Calculated properties

compound; space group; method; hyperbolic window width [eV]; mean imaginary part of the interband dielectric function from 800 to 2500 nm
Sr2Rh3PtAs4; P-4m2; r²SCAN; 0.00; 31